Computed values

crystal; system; theory; remark; harmonic wavenumber [cm-1]; harmonic wavenumber with D in place of H [cm-1]
α-cristobalite SiO2(101) with a single-silanol density of 4.9 nm⁻²; "band of the C-O stretch of CO bonded to Ru (the higher in wavenumber of 2 such; one mode per cell) at the reacting site before the step O-Ru(C5H5)(CO)2* + H2O → O-Ru(OH)(CO)2* + CpH (earlier: RuCpEt(CO)2 binds at O-H and loses Et as C2H6), computational cell 1.6 nm² in area"; r2SCAN+rVV10; such values missed their lab check in r2SCAN+rVV10; 2098; 2098